Computed values

formula & space group & case & theory & remark & result \\
\hline
MnCuRbTe$_2$ & Imm2, orthorhombic & neutral Mn vacancy defect, supercell of 30 atoms & PBEsol+DMFT & - & largest local d moment surviving at long times in the paramagnet 4.705 Bohr magnetons; largest instantaneous d-electron local moment 4.739 Bohr magnetons \\
Ti2Nb & I4/mmm & (001) surface, 4.4 Å film & HSE06 & - & density of states N(E) averaged over approximately E$_F$ ± 0.2 eV 1.368 states/eV per atom \\
Bi$_3$In$_2$Ca$_2$ & - & film with its surfaces parallel to the (001) planes, ~10 Å thick ({0001} of the parent hexagonal lattice) & r²SCAN & - & vacuum work function 4.14 eV \\
CuZrHf$_4$ & P4/mmm, tetragonal & Ti at the Zr position, sublattice concentration 1/4 & r²SCAN & - & density of states N(E) averaged over approximately E$_F$ ± 0.4 eV 1.006 states/eV per atom \\
MoP (molybdenum phosphide) & P3m1, trigonal & Pb at the Mo position, sublattice concentration 1/18 & PBEsol & - & density of states N(E) averaged over approximately E$_F$ ± 0.4 eV 0.431 states/eV per atom \\
Al$_2$Hg$_3$ZnBa$_2$Ge$_2$ & C2, monoclinic & - & PET-OMat-S (machine-learned potential) & - & incompressibility 42 GPa \\
Cd$_2$MgS$_2$Te & P3m1, trigonal & - & PBEsol & without LO-TO splitting & top zone-centre optical mode 297 cm^-1 \\
SrLiP & P$\bar{6}$m2, hexagonal & - & PBEsol & - & mean atomic volume 21.8 Å3/atom \\
SnV$_2$ (101) surface & I4/mmm, tetragonal & 12.1 Å thick film & HSE06 & - & calculated electronic band gap 0.00 eV \\
GaCuAuSc (110) surface & F$\bar{4}$3m, cubic & 11.2 Å thick film & LDA & - & calculated electronic band gap 0.00 eV \\
ordered InGa$_{0.5}$Al$_{0.5}$Se$_3$ & C2/c & - & r2SCAN+rVV10 & - & mean atomic volume 25.8 Å3/atom \\
PtRh$_3$ (100) surface & I4/mmm, tetragonal & 9.5 Å thick film & LDA & - & vacuum work function 5.59 eV \\
BeH$_2$ (beryllium hydride) & I$\bar{4}$2d, tetragonal & - & HSE06 & - & calculated smallest direct gap 7.085 eV \\
TaHfSe$_2$Te$_2$ & C2/m, monoclinic & 2D form, 1-layer slab & HSE06+D3(BJ) & - & calculated electronic band gap 0.00 eV \\
Al$_3$PtRu$_2$ & P4/mmm, tetragonal & - & HSE06 & doubtful: it includes the strain energy of another functional's geometry & ΔE$_f$ -1.04 eV per atom \\
Cr$_4$Mo$_3$ (110) surface & I4/mmm, tetragonal & 4.2 Å thick film & r²SCAN & - & vacuum work function 4.58 eV \\